Formula  Space group  System  Method  Remark  Result
wurtzite aluminium nitride  -  O–O defect pair (O_N–O_N), charge -1, spin 1/2, about C1 symmetry, nucleus: N with 4 Al at 1.87 to 1.93 Å, 1.93 Å from the atom with the most spin  HSE06  this charge is never the stable one  ¹⁴N Fermi contact hyperfine constant 27.2 MHz; ¹⁴N anisotropic hyperfine constant b (A∥ = a + 2b) 1.85 MHz; e²Qq/h (¹⁴N) 0.20 MHz; EFG asymmetry parameter η 0.66; atomic spin population (Voronoi partitioning) 0.049 electrons; Ns↑ − Ns↓ in the atom's PAW sphere 0.009 electrons
wurtzite GaN  P63mc  Sc on Ga's site next to interstitial N, charge +1, spin 1, about Cs symmetry, nucleus: N with 1 N at 1.26 Å, 1 Ga at 1.93 Å and 1 Sc at 2.12 Å, part of the defect and with the most spin  r²SCAN on HSE06 geometries  in a test radical the isotropic part was over 25% off the all-electron value  ¹⁴N Fermi contact hyperfine constant 22.6 MHz; ¹⁴N anisotropic hyperfine constant b (A∥ = a + 2b) -11.8 MHz